Within DFT (r2SCAN), Y6Fe2Sb (Immm) is found to have a computed electronic band gap E_g with SOC included of 0.00 eV.

Within DFT (r2SCAN), Ir3Co (#139) is found to have a computed electronic band gap E_g with SOC included of 0.00 eV.

Within DFT (r2SCAN), Bi2SnRh3 (#63) is found to have a computed electronic band gap E_g with SOC included of 0.00 eV.

Within DFT (r2SCAN), Sn5Ni3Ca2 (#36) is found to have a computed electronic band gap E_g with SOC included of 0.00 eV.

Within DFT (r2SCAN), BiPdRh (#129) is found to have a computed electronic band gap E_g with SOC included of 0.00 eV.

Ti3PtBa4O12 (#156) was studied in DFT (r2SCAN), where its computed electronic band gap E_g with SOC included equals 1.23 eV.

Sc2TaCo3 (Cmmm) was studied in DFT (r2SCAN), where its computed electronic band gap E_g with SOC included equals 0.00 eV.

Within r2SCAN+rVV10, NiLa6Te2 (#189) is found to have a computed electronic band gap E_g with SOC included of 0.00 eV.

Within DFT (r2SCAN), Pd6AuBi (Fm-3m) is found to have a computed electronic band gap E_g with SOC included of 0.00 eV.

Au3Ba6P (#14) was studied in DFT (r2SCAN), where its computed electronic band gap E_g with SOC included equals 0.00 eV.

Within hybrid DFT (HSE06), Pd4SbAs (Cmc21) is found to have a computed electronic band gap E_g with SOC included of 0.00 eV.

Au4Ba3Si4 (#12) was studied in DFT (r2SCAN), where its computed electronic band gap E_g with SOC included equals 0.00 eV.

PbSb2Po4 (#166) was studied in hybrid DFT (HSE06), where its computed electronic band gap E_g with SOC included equals 0.00 eV.

Within DFT (r2SCAN), Zn3PtSc4 (#123) is found to have a computed electronic band gap E_g with SOC included of 0.00 eV.

PtNb2S6 (#12) was studied in hybrid DFT (HSE06), where its computed electronic band gap E_g with SOC included equals 0.00 eV.

Within r2SCAN+rVV10, Sn2InSe4 (#122) is found to have a computed electronic band gap E_g with SOC included of 0.00 eV.